When the point defect Mo(Ti) in tetragonal SrTiO₃ (charge -1, spin 3/2, about C4h symmetry, nucleus: Mo with 6 O at 2.02 Å, part of the defect and with the most spin) is calculated with r²SCAN on HSE06 geometries (remark: some of the distortion may be the host's own), the net spin on the atom (in its Voronoi cell) is 1.654 electrons.
When Sc(Si)-Oᵢ in 4H-SiC (4H polytype, charge 0, spin 1/2, on the quasi-cubic site of Si, about Cs symmetry, nucleus: Sc with 1 O at 2.03 Å and 5 C at 2.08 to 2.77 Å, part of the defect, 2.42 Å from the atom with the most spin) is calculated with DD-PBE0 on HSE06 geometries, the net spin on the atom (in its Voronoi cell) is 0.075 electrons.
We ran PBEsol on HSE06 geometries on the point defect Hg(Sn) in rutile SnO₂ [P4₂/mnm] (charge 0, spin 1, about D2h symmetry, nucleus: Sn with 6 O at 2.04 to 2.07 Å, 3.23 Å from the atom with the most spin, mean of 2 alike) and found that its net spin on the atom (in its Voronoi cell) is 0.000 electrons.
When Ba on Hf's site next to Ta on Hf's site in monoclinic HfO2 [P21/c] (charge 0, spin 1/2, about C1 symmetry, nucleus: Hf with 7 O at 2.03 to 2.23 Å, 2.16 Å from the atom with the most spin) is calculated with DD-PBE0 on HSE06 geometries (remark: this charge is never the stable one), the net spin on the atom (in its Voronoi cell) is -0.007 electrons.
When F(O)-Ti(Ga) in β-Ga₂O₃ (charge +1, spin 1/2, on the O site with 3 Ga at a mean 1.91 Å and the Ga site with 6 O at a mean 2.00 Å, about C1 symmetry, nucleus: Ti with 5 O at 1.95 to 2.14 Å and 1 F at 2.14 Å, part of the defect and with the most spin) is calculated with DD-PBE0 on HSE06 geometries, the net spin on the atom (in its Voronoi cell) is 0.908 electrons.
We ran HSE06 on Au on a lattice site neighboring a vanadium interstitial defect in Si (charge 0, spin 1, about C3v symmetry, nucleus: Si with 3 Si at 2.32 to 2.33 Å and 1 Au at 2.34 Å, 4.92 Å from the atom with the most spin) and found that its net spin on the atom (in its Voronoi cell) is -0.134 electrons, its net s spin on the atom (in its PAW sphere) is -0.005 electrons, its net p spin on the atom (in its PAW sphere) is -0.050 electrons and its net d spin on the atom (in its PAW sphere) is -0.002 electrons.
We ran DD-PBE0 on HSE06 geometries on Si(Ga)-V(Ga) in GaP (charge -1, spin 1/2, about C1 symmetry, nucleus: P with 4 Ga at 2.36 to 2.38 Å, 3.84 Å from the atom with the most spin, the higher in isotropic coupling's size of 2 such) and found that its net spin on the atom (in its Voronoi cell) is 0.038 electrons.
When La(Zr)-La(Zr) in tetragonal ZrSiO₄ [I4₁/amd] (charge +2, spin 2, about C2 symmetry, nucleus: La with 8 O at 2.30 to 2.73 Å, part of the defect, 4.85 Å from the atom with the most spin, mean of 2 alike) is calculated with PBEsol on HSE06 geometries (remark: the defect's images may have set the spin's place), the net spin on the atom (in its Voronoi cell) is 0.016 electrons.
We ran DD-PBE0 on HSE06 geometries on the point defect Fe(La) in A-type La₂O₃ (charge +1, spin 3, about Cs symmetry, nucleus: La with 7 O at 2.31 to 2.68 Å, 5.97 Å from the atom with the most spin) and found that its net spin on the atom (in its Voronoi cell) is 0.012 electrons.
When Si(As)-V(As) in GaAs (charge +1, spin 1/2, about Cs symmetry, nucleus: Ga with 4 As at 2.45 to 2.48 Å, 4.03 Å from the atom with the most spin) is calculated with PBEsol on HSE06 geometries (remark: this charge is never the stable one), the net spin on the atom (in its Voronoi cell) is 0.016 electrons.
When the point defect Rh(In) in bixbyite In₂O₃ (charge +1, spin 1/2, on the In site with 6 O at a mean 2.18 Å, about Ci symmetry, nucleus: In with 6 O at 2.11 to 2.29 Å, 3.34 Å from the atom with the most spin, mean of 2 alike) is calculated with r²SCAN on HSE06 geometries, the net spin on the atom (in its Voronoi cell) is 0.009 electrons.
We ran r²SCAN on HSE06 geometries on Mg on Hf's site next to Ta on Hf's site in HfZrO4 [Pc] (polar orthorhombic phase, Hf and Zr in alternate (001) planes, charge -2, spin 1/2, about C1 symmetry, nucleus: Ta with 7 O at 2.01 to 2.31 Å, part of the defect and with the most spin) and found that its net spin on the atom (in its Voronoi cell) is 0.639 electrons.
When the point defect Ptᵢ in α-Al₂O₃ (charge +1, spin 1/2, about C1 symmetry, nucleus: Pt with 5 O at 2.02 to 2.31 Å and 1 Al at 2.19 Å, part of the defect and with the most spin) is calculated with DD-PBE0 on HSE06 geometries, the net spin on the atom (in its Voronoi cell) is 0.683 electrons.
We ran DD-PBE0 on HSE06 geometries on the point defect Sc(Ge) in rutile GeO₂ [P4₂/mnm] (charge 0, spin 1/2, about Cs symmetry, nucleus: Sc with 6 O at 1.96 to 2.16 Å, part of the defect, 2.16 Å from the atom with the most spin) and found that its net spin on the atom (in its Voronoi cell) is -0.008 electrons.
We ran DD-PBE0 on HSE06 geometries on the point defect Co(Al) in AlN (charge -2, spin 1, about C1 symmetry, nucleus: Co with 4 N at 2.06 to 2.14 Å, part of the defect and with the most spin) and found that its net spin on the atom (in its Voronoi cell) is 1.938 electrons.
We ran r²SCAN on HSE06 geometries on Ta(Zr)-Y(Zr) in monoclinic ZrO₂ [P2₁/c] (charge -1, spin 1/2, about C1 symmetry, nucleus: Ta with 7 O at 2.01 to 2.24 Å, part of the defect and with the most spin) and found that its net spin on the atom (in its Voronoi cell) is 0.586 electrons.
When Y(Hf)-Hᵢ in zircon-type HfSiO₄ (charge +1, spin 1/2, about C1 symmetry, nucleus: Hf with 8 O at 2.05 to 2.30 Å, 2.18 Å from the atom with the most spin) is calculated with HSE06, the net spin on the atom (in its Voronoi cell) is -0.013 electrons, the net p spin on the atom (in its PAW sphere) is -0.001 electrons and the net d spin on the atom (in its PAW sphere) is -0.012 electrons.
When Si(In)-V(In) in InP (charge -1, spin 1/2, about C1 symmetry, nucleus: P with 4 In at 2.56 to 2.60 Å, 4.05 Å from the atom with the most spin) is calculated with r²SCAN on HSE06 geometries, the net spin on the atom (in its Voronoi cell) is 0.043 electrons.
We ran DD-PBE0 on HSE06 geometries on Ge(Y)-Ge(Y) in cubic Y₂O₃ [Ia3̄] (charge +1, spin 1/2, on the Y site with 6 O at a mean 2.28 Å and the Y site with 6 O at a mean 2.28 Å, about C1 symmetry, nucleus: Y with 6 O at 2.22 to 2.48 Å, 3.69 Å from the atom with the most spin) (remark: this charge is never the stable one) and found that its net spin on the atom (in its Voronoi cell) is 0.007 electrons.
We ran HSE06 on B(Ge)-Fᵢ in zinc-blende Si₀.₅Ge₀.₅ (an ordered alloy, charge -1, spin 1/2, about Cs symmetry, nucleus: F with 1 Si at 1.65 Å, part of the defect, 2.24 Å from the atom with the most spin) (remark: this charge is never the stable one; probably depends on the cell's size) and found that its net spin on the atom (in its Voronoi cell) is 0.038 electrons, its net s spin on the atom (in its PAW sphere) is 0.004 electrons and its net p spin on the atom (in its PAW sphere) is 0.009 electrons.
When N on O's site next to Ti on Mg's site in MgO [Fm-3m] (charge +2, spin 1/2, about C2v symmetry, nucleus: Ti with 5 O at 1.98 to 2.01 Å and 1 N at 2.00 Å, part of the defect, 2.0 Å from the atom with the most spin) is calculated with PBEsol on HSE06 geometries, the net spin on the atom (in its Voronoi cell) is -0.016 electrons.
We ran HSE06 on the point defect Ag(C) in diamond (C) (charge -1, spin 1, about C3v symmetry, nucleus: Ag with 12 C at 1.89 to 2.57 Å, part of the defect and with the most spin) and found that its net spin on the atom (in its Voronoi cell) is 0.405 electrons, its net s spin on the atom (in its PAW sphere) is -0.009 electrons, its net p spin on the atom (in its PAW sphere) is 0.101 electrons, its net d spin on the atom (in its PAW sphere) is 0.245 electrons and its net f spin on the atom (in its PAW sphere) is 0.004 electrons.
When Bi(Ge)-C(Ge) in Ge (at the measured lattice, charge 0, spin 1/2, about C3v symmetry, nucleus: Ge with 4 Ge at 2.44 to 2.46 Å, 3.65 Å from the atom with the most spin, mean of 3 alike) is calculated with HSE06, the net spin on the atom (in its Voronoi cell) is 0.013 electrons, the net s spin on the atom (in its PAW sphere) is 0.002 electrons, the net p spin on the atom (in its PAW sphere) is 0.004 electrons and the net d spin on the atom (in its PAW sphere) is 0.001 electrons.
We ran PBEsol on HSE06 geometries on the point defect Os(Si) in α-quartz SiO₂ [P3₂21] (charge +2, spin 1, about C2 symmetry, nucleus: Si with 4 O at 1.58 to 1.72 Å, 3.27 Å from the atom with the most spin, mean of 2 alike) (remark: the ground state is unsure) and found that its net spin on the atom (in its Voronoi cell) is 0.007 electrons.